Simulation summary

| crystal | symmetry | case | theory | calculated E_gap [eV] |
|---|---|---|---|---|
| ordered Cd0.5Zn0.5S | Pna2_1 | (010)-oriented surface, 11.9 Å thick | HISS | 3.54 |
| Na3Ba3PBi2 | P-62m | - | HISS | 1.20 |
| Y5RuIr4 | P4/mmm | (110)-oriented surface, 4.8 Å thick | HSE12s | 0.00 |
| YSc5P6 | C2/m | (010)-oriented surface, 11.3 Å thick | vdW-DF | 0.00 |
| Ti4Nb2CN5 | C2/m | (100)-oriented surface, 4.5 Å thick | HSE | 0.00 |
| Zn2GeTe4 | C2 | - | HSE | 0.79 |
| Mg2CdZn2S5 | I-4m2 | (100)-oriented surface, 5.9 Å thick | AM05 | 2.54 |
| TiIrSi | Pnma | - | HSE | 0.00 |
| Hg2Zn2STe3 | Cm | (010)-oriented surface, 8.7 Å thick | HSE12 | 2.19 |
| Sr2La4Sn3O2 | I4/mmm | (101)-oriented surface, 14.5 Å thick | HSE | 0.00 |
| Nb2W8Mo | C2/m | (100)-oriented surface, 15.6 Å thick | HSE | 0.00 |
| wolframite-type GaNbO4 | - | - | HSE | 4.67 |